First-principles data

According to HSE06 hybrid DFT, Ba2MnNbO6 (space group C2/c) has a theoretical direct band gap of 2.68 eV.

According to HSE06 hybrid DFT, Sr<sub>4</sub>BiNTe (space group I4mm) has a theoretical direct band gap of 1.60 eV, a theoretical band gap including spin-orbit coupling of 0.94 eV and a theoretical direct band gap with SOC of 1.16 eV.

According to HSE06 hybrid DFT, Rb<sub>2</sub>CuCo<sub>3</sub>F<sub>12</sub> (space group P-1) has a theoretical direct band gap of 1.54 eV.

According to GW (G₀W₀@r²SCAN), double perovskite Sr₂CdWO₆ (space group P2₁/c) has a theoretical direct band gap of 5.26 eV, a VBM quasiparticle weight Z of 0.76, a Z(CBM) of 0.80, a theoretical band gap including spin-orbit coupling of 5.04 eV and a theoretical direct band gap with SOC of 5.12 eV.

According to r2SCAN meta-GGA, K2Li2ThS4 (space group C2/m) has a theoretical direct band gap of 3.05 eV and a theoretical band gap including spin-orbit coupling of 3.05 eV.

According to HSE06 hybrid DFT, In2TeS4 (space group I4/m) has a theoretical direct band gap of 2.71 eV, a theoretical band gap including spin-orbit coupling of 2.42 eV and a theoretical direct band gap with SOC of 2.73 eV.

At the r²SCAN+U level, FeTaO4 (space group Cmmm) shows a theoretical direct band gap of 2.38 eV and a theoretical band gap including spin-orbit coupling of 2.31 eV.

At the HSE06 hybrid DFT level, GdY3S6 (space group P21/m) shows a theoretical direct band gap of 1.85 eV.

At the HSE06 hybrid DFT level, C<sub>14</sub>H<sub>18</sub>N<sub>4</sub>O<sub>4</sub> (space group P2<sub>1</sub>/c) shows a theoretical direct band gap of 4.88 eV and a theoretical band gap including spin-orbit coupling of 4.88 eV.

According to HSE06 hybrid DFT, Ba<sub>2</sub>HfTiS<sub>6</sub> (space group R-3m) has a theoretical direct band gap of 0.71 eV, a theoretical band gap including spin-orbit coupling of 0.71 eV and a theoretical direct band gap with SOC of 0.71 eV.

According to HSE06 hybrid DFT, Ga<sub>7</sub>S<sub>10</sub> (space group R32) has a theoretical direct band gap of 3.41 eV and a theoretical band gap including spin-orbit coupling of 3.38 eV.

At the HSE06 hybrid DFT level, Ba<sub>2</sub>Bi (space group P4/nmm) shows a theoretical direct band gap of 0.65 eV and a theoretical band gap including spin-orbit coupling of 0.31 eV.

According to HSE06 hybrid DFT, K2Sn2S3 (space group I213) has a theoretical direct band gap of 1.60 eV, a theoretical band gap including spin-orbit coupling of 1.37 eV and a theoretical direct band gap with SOC of 1.37 eV.

According to HSE06 hybrid DFT, RbTl<sub>3</sub>I<sub>4</sub> (space group Cmmm) has a theoretical direct band gap of 2.93 eV, a theoretical band gap including spin-orbit coupling of 2.44 eV and a theoretical direct band gap with SOC of 2.44 eV.

At the r²SCAN+rVV10 level, SrCd2Br6·8H2O (space group P21212) shows a theoretical direct band gap of 3.75 eV.

At the HSE06 hybrid DFT level, CsTl<sub>2</sub>PbCl<sub>5</sub> (space group Immm) shows a theoretical direct band gap of 3.48 eV, a theoretical band gap including spin-orbit coupling of 2.81 eV and a theoretical direct band gap with SOC of 2.81 eV.